the reaction Rh(EtCp)(cod)* + O* → Rh(cyclo[C(CHCH3)CHCHCHCH])(cod)* + OH* on Rh(211) (cod: 1,5-cyclooctadiene) was studied in harmonic transition-state theory on r2SCAN+rVV10//rev-vdW-DF2 (remark: the same calculation in rev-vdW-DF2 missed its lab check on barriers; an adsorbate's ring lies on the surface, and has nearly left its metal; the barrier may be far too high, as the path may not begin at the reactant's lowest pose; the slab's lower magnetic state isn't used), where its log10 of the site-normalized forward rate constant in s⁻¹ at unit coverages, 200 °C equals -1.0, its log10 of the site-normalized forward rate constant in s⁻¹ at unit coverages, 300 °C equals 1.3 and its log10 of the site-normalized forward rate constant in s⁻¹ at unit coverages, 400 °C equals 2.9.